Computed values

We ran HSE06 ΔSCF on r2SCAN+rVV10 geometries on a surface Si atom (bonded to O and 2 Si, and to O of the adsorbate; 1.4 Å below the adsorbate-free surface's top heavy atom) beside reacted hexafluoroacetylacetone (enol) (inserted into a surface Si-Si bond) on Si(100)-(2×1) slab with one OH at the same end of every dimer in a row and one H at the opposite end (areal coverage of 0.85 per square nanometer) (remark: its lab check passed, but had no case like this; other products may be lower) and found that its core-level Si 2p3/2 binding energy (from the vacuum level of the adsorbate-free surface, calibrated to one measured line) is 105.60 eV and its core-level Si 2p3/2 binding-energy shift (relative to the substrate's own line) is 1.92 eV.

We ran r2SCAN ΔSCF on r2SCAN+rVV10 geometries on a surface Si atom (bonded to 4 Ni and Si, and to Cl of the adsorbate; 0.1 Å above the adsorbate-free surface's top heavy atom; one of 2 alike) beside intact adsorbed SnCl4 on bare, unpassivated NiSi(010) (space group No. 62, Pnma setting, b shortest) (areal coverage of 0.89 per square nanometer) (remark: its lab check passed, but had no case like this; the thin slab distorts; the surface is metastable, as it has a lower form; partly dissociated, with a bond stretched by over 18%; at best metastable, as a reacted form is lower) and found that its core-level Si 2p3/2 binding energy (from the Fermi level, calibrated to one measured line) is 99.91 eV, its core-level Si 2p3/2 binding-energy shift (relative to the substrate's own line) is 0.35 eV, its initial-state part of the Si 2p3/2 shift (relative to the substrate's own line) is 0.28 eV and its final-state (screening) part of the Si 2p3/2 shift (relative to the substrate's own line) is 0.07 eV.

We ran r2SCAN ΔSCF on r2SCAN+rVV10 geometries on a Si atom (in Cl2Si; bonded to 2 Cl, and to 3 Ru of the surface) of reacted SiH2Cl2 (split into Cl2Si (on Ru) and 2 × H (on Ru)) on clean Ru(0001) surface (areal coverage of 0.99 per square nanometer) (remark: its lab check passed, but had no case like this; other products may be lower) and found that its core-level Si 2p3/2 binding energy (from the Fermi level, calibrated to one measured line) is 100.20 eV.

We ran PBEsol ΔSCF on r2SCAN+rVV10 geometries on a Si atom (bonded to 2 H and N, and to O of the surface) of intact adsorbed SiH3(NiPr2) on bare amorphous InGaZnO4 (coverage 0.86 per nm²) (remark: its lab check passed, but had no case like this; one small patch, and a learned potential made the glass; partly dissociated, with a bond stretched by over 18%; at best metastable, as a reacted form is lower; a bond of the surface opens) and found that its core-level Si 2p3/2 binding energy (from the vacuum level of the adsorbate-free surface, calibrated to one measured line) is 107.11 eV.

We ran PBEsol ΔSCF on r2SCAN+rVV10 geometries on a surface Si atom (bonded to 3 Si and 4 Ti, and to O of the adsorbate; level with the adsorbate-free surface's top heavy atom) beside intact adsorbed CF3COOH on pristine (001) facet of C54-type TiSi2 (areal coverage of 0.64 per square nanometer) (remark: its lab check passed, but had no case like this; the thin slab distorts; the surface is metastable, as it has a lower form) and found that its core-level Si 2p3/2 binding energy (from the Fermi level, calibrated to one measured line) is 99.94 eV and its core-level Si 2p3/2 binding-energy shift (relative to the substrate's own line) is 0.79 eV.

When a Si atom (bonded to 3 O and C) of intact adsorbed Si(nPr)(OMe)3 on clean Cu(111) surface (areal coverage of 0.67 per square nanometer) is calculated with RPBE ΔSCF on r2SCAN+rVV10 geometries (remark: its lab check passed, but had no case like this), the core-level Si 2p3/2 binding energy (from the Fermi level, calibrated to one measured line) is 102.32 eV.

When a Si atom (bonded to 3 O and C, and to O of the surface) of intact adsorbed SiPh(OMe)3 on hydroxyl-covered monoclinic HfO2(-111) with OH densities of 2.3 nm⁻² (terminal) and 2.3 nm⁻² (bridging) (areal coverage of 0.76 per square nanometer) is calculated with r2SCAN ΔSCF on r2SCAN+rVV10 geometries (remark: its lab check passed, but had no case like this), the core-level Si 2p3/2 binding energy (from the vacuum level of the adsorbate-free surface, calibrated to one measured line) is 107.19 eV.

We ran r2SCAN ΔSCF on r2SCAN+rVV10 geometries on a surface Si atom (bonded to Si and 2 Ge, and to C of the adsorbate; level with the adsorbate-free surface's top heavy atom) beside reacted C2H4 (turned into C2H5 (with H from the slab, on Si)) on H:Si0.5Ge0.5(100)-(2×1) with both atoms of every dimer singly H-terminated (areal coverage of 0.82 per square nanometer) (remark: one random arrangement of the alloy; other products may be lower) and found that its core-level Si 2p3/2 binding energy (from the vacuum level of the adsorbate-free surface, calibrated to one measured line) is 104.12 eV, its core-level Si 2p3/2 binding-energy shift (relative to the substrate's own line) is 0.17 eV, its initial-state part of the Si 2p3/2 shift (relative to the substrate's own line) is -0.05 eV and its final-state (screening) part of the Si 2p3/2 shift (relative to the substrate's own line) is 0.22 eV.

When a Si atom (bonded to 2 F, and to 2 Ir of the surface) of intact adsorbed SiF2 on clean Ir(111) surface (areal coverage of 0.98 per square nanometer) is calculated with r2SCAN ΔSCF on r2SCAN+rVV10 geometries (remark: its lab check passed, but had no case like this), the core-level Si 2p3/2 binding energy (from the Fermi level, calibrated to one measured line) is 100.60 eV.

We ran r2SCAN ΔSCF on r2SCAN+rVV10 geometries on a surface Si atom (bonded to 2 O and C, and to Cl of the adsorbate; 1.9 Å below the adsorbate-free surface's top heavy atom) beside reacted BCl3 (split into CH3BCl2 (with CH3 from the slab, with no bond to the surface) and Cl (on Si)) on SiO2 (amorphous, Si-CH3 coverage 4.1 nm⁻²) (areal coverage of 0.69 per square nanometer) (remark: its lab check passed, but had no case like this; one small patch, and a learned potential made the glass; other products may be lower) and found that its core-level Si 2p3/2 binding energy (from the vacuum level of the adsorbate-free surface, calibrated to one measured line) is 107.52 eV, its core-level Si 2p3/2 binding-energy shift (relative to the substrate's own line) is -0.57 eV, its initial-state part of the Si 2p3/2 shift (relative to the substrate's own line) is -0.30 eV and its final-state (screening) part of the Si 2p3/2 shift (relative to the substrate's own line) is -0.27 eV.

When a surface Si atom (bonded to 4 N; 3.6 Å below the adsorbate-free surface's top heavy atom) beside reacted MeSO3H (split into CH3O3S (on Si) and H (on N)) on non-crystalline Si3N4 functionalized with NH2 at 4.3 groups/nm² and NH at 4.3 groups/nm² (areal coverage of 0.86 per square nanometer) is calculated with HSE06 ΔSCF on r2SCAN+rVV10 geometries (remark: its lab check passed, but had no case like this; one small patch, and a learned potential made the glass; the surface is metastable, as it has a lower form; other products may be lower), the core-level Si 2p3/2 binding energy (from the vacuum level of the adsorbate-free surface, calibrated to one measured line) is 105.45 eV and the core-level Si 2p3/2 binding-energy shift (relative to the substrate's own line) is 0.19 eV.

When a Si atom (in SiH2; bonded to 2 H, and to 4 Mo of the surface) of the adsorbed product of the step SiH2Cl* → SiH2* + Cl* (earlier: SiH2Cl2 dissociates at its bond to Cl) on clean Mo(110) surface (areal coverage of 0.89 per square nanometer) is calculated with r2SCAN ΔSCF on r2SCAN+rVV10 geometries (remark: its lab check passed, but had no case like this; the product may have lower forms), the core-level Si 2p3/2 binding energy (from the Fermi level, calibrated to one measured line) is 99.11 eV.